crystal & system & theory & remark & result \\
\hline
formation of C* and O* from CO* on Ir(111) already covered by 7.8 CO per nm² & slab cell with a surface area of 1.03 nm² & optB88-vdW//rev-vdW-DF2 & the same calculation in rev-vdW-DF2 missed its lab check on clean surfaces' barriers; the layer rearranges into a higher form than its reference, and a lower one may exist & forward barrier Ea,fwd, referenced to the adsorbed reactant 3.42 eV; activation energy of the reverse reaction from the separately adsorbed products 1.89 eV; ETS relative to the gas-phase reactant 1.81 eV; change in transition-state energy from the clean surface, with both energies relative to the gas 0.72 eV \\
dissociation of adsorbed COOH into adsorbed CO2 and H on Rh(100) & - & optB88-vdW//rev-vdW-DF2 & the same calculation in rev-vdW-DF2 missed its lab check & forward barrier Ea,fwd, referenced to the adsorbed reactant 1.02 eV \\
SiIN(CH3)2(a) → N(CH3)2(a) + SiI(a), Ti5Si3(0001), Si/Ti termination & - & r2SCAN+rVV10//rev-vdW-DF2 & the same calculation in rev-vdW-DF2 missed its lab check; run without spin, with rev-vdW-DF2's change with spin added; the program warned about an electronic state & forward barrier Ea,fwd, referenced to the adsorbed reactant 1.26 eV \\
dissociation of adsorbed PH2 into adsorbed PH and H on Mo/Si-terminated tetragonal MoSi2(110) & - & RPBE//rev-vdW-DF2 & the saddle is mainly another motion than the bond's breaking & forward barrier Ea,fwd, referenced to the adsorbed reactant 0.59 eV \\
CH3I* → CH3* + I* on the Al-terminated NiAl(100) surface & - & RPBE//rev-vdW-DF2 & - & forward barrier Ea,fwd, referenced to the adsorbed reactant 0.40 eV; ETS relative to the gas-phase reactant 0.18 eV \\
reaction Co(iPr-amd)2* → Co(iPr-amd)* + iPr-amd* on Co/Si-terminated CoSi(100) precovered with 20.5 Co per nm² & 1.56 nm² cell, iPr-amd: N,N'-diisopropylacetamidinate & optB88-vdW//rev-vdW-DF2 & the same calculation in rev-vdW-DF2 missed its lab check on clean surfaces' barriers; only an estimate, as no saddle converged & forward barrier Ea,fwd, referenced to the adsorbed reactant 1.08 eV; ETS relative to the gas-phase reactant -4.00 eV \\
hydrogen transfer from cyclo[C(CH3)(SiH2)CHCHCHCH]* to the Sc/Si-terminated ScSi(010) surface (forming cyclo[C(CH3)(SiH)CHCHCHCH]* + H*, axes c < a < b) & - & RPBE//rev-vdW-DF2 & - & forward barrier Ea,fwd, referenced to the adsorbed reactant 0.63 eV \\
transfer of one nitrogen atom from N2O* to the surface, leaving NO*, on Ru(0001) initially covered with 1.9 Cp rings/nm² & slab cell with a surface area of 1.59 nm² & r2SCAN+rVV10//rev-vdW-DF2 & the same calculation in rev-vdW-DF2 missed its lab check on clean surfaces' barriers & forward barrier Ea,fwd, referenced to the adsorbed reactant 0.19 eV; activation energy of the reverse reaction from the separately adsorbed products 2.27 eV; ETS relative to the gas-phase reactant -1.54 eV \\